Computed values

NaGeSbO5 in C2/c
functional: r²SCAN
bulk modulus K: 104 GPa

monoclinic Sr<sub>2</sub>ScF<sub>7</sub> in No. 14, (102) facet
functional: r²SCAN
E<sub>surf</sub>: 0.50 J/m^2

orthorhombic MnOs in No. 51
functional: r²SCAN
bulk modulus K: 208 GPa

monoclinic CsLi<sub>2</sub>(OH)<sub>3</sub> in No. 11, (100) facet
functional: r²SCAN
E<sub>surf</sub>: 0.23 J/m^2